{"compound": "hafnium indium carbide MAX phase", "space_group": "P63/mmc, No. 194", "system": "dilute Sc impurity", "method": "r2SCAN meta-GGA", "remark": "it replaces Hf", "heat of solution ΔH_sol at the solubility limit [eV]": 0.38, "ΔV [Å³ per solute atom]": 2.7}
{"compound": "YCuAl", "space_group": "P-62m", "system": "dilute Rh solute", "method": "r2SCAN meta-GGA", "remark": "it replaces Cu", "heat of solution ΔH_sol at the solubility limit [eV]": 0.04, "ΔV [Å³ per solute atom]": -0.2}
{"compound": "D022 titanium trialuminide", "space_group": "I4/mmm, No. 139", "system": "dilute Mn impurity", "method": "r2SCAN meta-GGA", "remark": "it replaces Ti", "heat of solution ΔH_sol at the solubility limit [eV]": 0.38, "ΔV [Å³ per solute atom]": -3.7, "magnetic moment of the solute atom [Bohr magnetons]": 3.1}
{"compound": "antiperovskite Ba3SnO", "space_group": "Pm-3m, No. 221", "system": "dilute S impurity", "method": "r²SCAN+rVV10", "remark": "it replaces O", "heat of solution ΔH_sol at the solubility limit [eV]": 1.12, "ΔV [Å³ per solute atom]": 43.4, "strongest impurity–vacancy binding energy (vacancy on a neighbouring site) [eV]": 0.02}
{"compound": "FeAl6", "space_group": "Cmcm, No. 63", "system": "dilute P impurity", "method": "r2SCAN meta-GGA", "remark": "it replaces Al", "heat of solution ΔH_sol at the solubility limit [eV]": 2.04, "ΔV [Å³ per solute atom]": -2.2}
{"compound": "delta1-molybdenum mononitride", "system": "dilute Cu impurity", "method": "r2SCAN meta-GGA", "remark": "it replaces Mo", "heat of solution ΔH_sol at the solubility limit [eV]": 0.56, "ΔV [Å³ per solute atom]": -1.1}
{"compound": "TiW3", "space_group": "Fm-3m, No. 225", "system": "dilute Cu impurity", "method": "r2SCAN meta-GGA", "remark": "it replaces W", "heat of solution ΔH_sol at the solubility limit [eV]": 0.98, "ΔV [Å³ per solute atom]": -2.4}
{"compound": "Co2Al5", "space_group": "P63/mmc", "system": "dilute Sc solute", "method": "r2SCAN meta-GGA", "remark": "it replaces Al", "heat of solution ΔH_sol at the solubility limit [eV]": 1.17, "ΔV [Å³ per solute atom]": 6.6}
{"compound": "ditungsten carbide (W2C)", "space_group": "Pbcn, No. 60", "system": "dilute Te impurity", "method": "r2SCAN meta-GGA", "remark": "it replaces W", "heat of solution ΔH_sol at the solubility limit [eV]": 5.77, "ΔV [Å³ per solute atom]": 9.0}
{"compound": "Y3Cu4Ge4", "space_group": "Immm, No. 71", "system": "dilute boron replacing germanium", "method": "r2SCAN meta-GGA", "heat of solution ΔH_sol at the solubility limit [eV]": 1.30, "ΔV [Å³ per solute atom]": -10.0}
{"compound": "CsCl-type FeCo", "system": "dilute Ge impurity", "method": "r2SCAN meta-GGA", "remark": "it replaces Fe", "heat of solution ΔH_sol at the solubility limit [eV]": 0.08, "ΔV [Å³ per solute atom]": 1.2}
{"compound": "HfMn6Sn6", "space_group": "P6/mmm, No. 191", "system": "dilute Se impurity", "method": "r2SCAN meta-GGA", "remark": "it replaces Sn", "heat of solution ΔH_sol at the solubility limit [eV]": 1.16, "ΔV [Å³ per solute atom]": 1.9}